## Fe2HfSi2 (010) (Pbcm), 3.5 Å film
TM results
remark: doubtful
electronic DOS in a window of about ±0.2 eV centered on the Fermi energy: 0.713 states/eV per atom
spin polarization near the Fermi level: -7.58 %
largest local spin magnetic moment μ_spin: 1.762 μB

## SnVW (101) (I4/mmm), 9.4 Å film
AM05 results
electronic DOS in a window of about ±0.2 eV centered on the Fermi energy: 0.983 states/eV per atom

## ZrTaSn2Se8 (P2/m), sheet, 1 layer
LDA results
electronic DOS in a window of about ±0.2 eV centered on the Fermi energy: 0.210 states/eV per atom

## CaRhZn (010) (Pnma), 8.7 Å film
rMS-RPBEl results
electronic DOS in a window of about ±0.2 eV centered on the Fermi energy: 0.392 states/eV per atom

## AlNaSi (100) (P4/nmm), 6.2 Å film
PBEsol results
electronic DOS in a window of about ±0.2 eV centered on the Fermi energy: 0.332 states/eV per atom

## As2PtRb4 (R-3m)
PBEsol results
electronic DOS in a window of about ±0.2 eV centered on the Fermi energy: 0.907 states/eV per atom
G_VRH: 7.15 GPa
isotropic Young's modulus in the Voigt–Reuss–Hill (VRH) scheme: 18.58 GPa
elastic stiffness coefficient c11: 26.60 GPa
elastic stiffness coefficient c12: 12.49 GPa
elastic stiffness coefficient c13: 7.17 GPa

## CTa2 (10-10) (P-31m), 10.9 Å film
PBEsol results
electronic DOS in a window of about ±0.2 eV centered on the Fermi energy: 0.554 states/eV per atom

## Gd2AgZn (P4/mmm)
HISS results
electronic DOS in a window of about ±0.2 eV centered on the Fermi energy: 0.510 states/eV per atom
spin polarization near the Fermi level: 12.37 %
largest local spin magnetic moment μ_spin: 7.280 μB